First-principles data

methylated amorphous SiO2 (a model of SiOCH), with 2.8 Si-CH3 and 1.4 OH per nm², acetone adsorbed, 1.45 nm² cell by HSE06-D3(BJ)//r2SCAN+rVV10 (remark: not checked against measurements; one patch of a glass that a learned potential made; the slab may have a lower form) -> energy of molecular adsorption, with negative values meaning bound -0.86 eV
polar o-ZrO2 with 3.12% of the cations replaced by Ba and 1.56% of the O sites left vacant as compensation, (001) film at +2% biaxial strain, one quasi-random Zr31BaO63 cell, uniform polarization reversal with the polar and spacer layers swapping roles by r2SCAN+rVV10 -> mean displacement of the anion sublattice relative to the cation sublattice 0.483 Å, path-averaged Z* per anion -1.88 e
Hf0.5Zr0.5O2 with the monoclinic P21/c structure, Sr acceptors on 3.12% of the cation sublattice, O-site vacancies (1.56%) providing charge compensation, clamped to the polar phase's (111) plane at +1% biaxial strain, in its own lowest orientation, one quasi-random Zr16Hf15SrO63 cell by LDA (remark: not checked against measurements) -> ⟨ε^S⟩, static relative permittivity 19.6, static ε^S_33 in the film frame, long axis at ~55° and twofold axis at ~55° to the film normal, normal within the obtuse monoclinic angle 20.9, ⟨ε_∞⟩ 5.28, minimum principal static dielectric constant (clamped, constant strain) 17.4, median principal value of the static relative permittivity tensor, constant strain 20.0, largest principal low-frequency dielectric constant, clamped (fixed strain) 21.4
gas-phase reaction MoCl5(NH3) → MoCl5 + NH3 by ωB97M(2)//PBE0-D3(BJ) (remark: this method missed its lab check) -> bond dissociation enthalpy at 298 K 107.2 kJ/mol